Formula	Symmetry	Case	Method	Remark	Transverse Lorentz-force magnetoresistance Δρ/ρ (mean over three axes, B × MFP = 100 T nm) [%]	Transverse Lorentz-force magnetoresistance Δρ/ρ (mean over three axes, B × MFP = 1000 T nm) [%]	Three-axis-averaged longitudinal orbital magnetoresistance at Bλ = 100 T·nm [%]	Three-axis-averaged longitudinal orbital magnetoresistance at Bλ = 1000 T·nm [%]
beta-LiSn	-	after r2SCAN structural relaxation	LAK + Boltzmann transport with a constant mean free path	not checked against measurements	4.3	93	2.5	34
NaTl	P6_3/mmc	after r2SCAN structural relaxation	PBEsol + Boltzmann transport with a constant mean free path	not checked against measurements	2.8	81	0.75	9.9
Nb4Si5V2	Ibam	relaxed using the r2SCAN functional, c the shortest axis and b the longest	PBEsol + Boltzmann transport with a constant mean free path	not checked against measurements	5.3	100	2.5	29
Ca2In	Pnma	relaxed using the r2SCAN functional, b the shortest axis and c the longest	HSE06 + Boltzmann transport with a constant mean free path	not checked against measurements	3.5	96	1.7	28
CaCoSi	P4/nmm	after r2SCAN structural relaxation	HSE06 + Boltzmann transport with a constant mean free path	not checked against measurements; without dispersion, so weakly bound layers or chains may lie too far apart	0.47	16	0.16	5.0
Si3Y5	P6_3/mcm	after r2SCAN structural relaxation	PBEsol + Boltzmann transport with a constant mean free path	not checked against measurements	2.4	40	0.97	12
MgNi6Si6	P6/mmm	after r2SCAN structural relaxation	PBEsol + Boltzmann transport with a constant mean free path	not checked against measurements	2.2	54	1.1	21
Pd5InAs	P4/mmm	r2SCAN structure	LAK + Boltzmann transport with a constant mean free path	not checked against measurements	1.5	42	0.30	10
Al2CMo3	P4_132	after r2SCAN structural relaxation	LAK + Boltzmann transport with a constant mean free path	not checked against measurements	4.0	96	2.0	29
LuCoGa5	P4/mmm	r2SCAN structure	HSE06 + Boltzmann transport with a constant mean free path	not checked against measurements	1.5	40	0.39	9.3
RhSn2	I4/mcm	after r2SCAN structural relaxation	r²SCAN with spin–orbit coupling + Boltzmann transport with a constant mean free path	not checked against measurements	2.0	51	1.1	18
YRh2Si2	I4/mmm	r2SCAN structure	LAK + Boltzmann transport with a constant mean free path	not checked against measurements	0.78	20	0.39	12